First-principles data

α-cristobalite SiO2(101) with 4.9 single silanols per nm², band of the O-H stretch of hydrogen-bonded OH bonded to Si (one mode per cell) at the reacting site before the step O-HfCl(OH)2* + H2O → O-Hf(OH)3* + HCl (earlier: HfCl4 binds at O-H and loses Cl as HCl, then H2O replaces the grafted group's Cl with OH, releasing HCl (twice)), 1.6 nm² cell
functional: DFT (PBEsol)
⟨d⟩ of the stretching bonds: 1.002 Å

otherwise clean Si(001)-2×1, with its top layer of Ge, band of the Si-H stretch of SiH bonded to two Ge and Si (one mode per cell) at the reacting site after the step SiH2* → SiH* + H* (bridging neighbouring atoms of two dimers in one row (Ge and Ge)), 2.4 nm² cell
functional: rev-vdW-DF2
remark: the product may have lower forms
⟨d⟩ of the stretching bonds: 1.524 Å

β-Si3N4(10-10) surface terminated with 4.5 NH2 and 4.5 NH per nm², band of the symmetric N-H stretch of NH2 bonded to Si (2 modes per cell) at the reacting site after the step N-H* + HfCl4 → N-HfCl3* + HCl, 1.3 nm² cell
functional: DFT (PBEsol)
remark: the product may have lower forms
⟨d⟩ of the stretching bonds: 1.021 Å

hydroxylated (-111) surface of monoclinic HfO2 with 2.3 terminal OH/nm² and 2.3 bridging OH/nm², band of the antisymmetric C-H stretch of CH2 bonded to C and Ga (mixed with the antisymmetric C-H stretch of CH3 bonded to C; one mode per cell) at the reacting site after the step O-H* + GaEt3 → O-GaEt2* + C2H6, 1.3 nm² cell
functional: rev-vdW-DF2
remark: the product may have lower forms
⟨d⟩ of the stretching bonds: 1.104 Å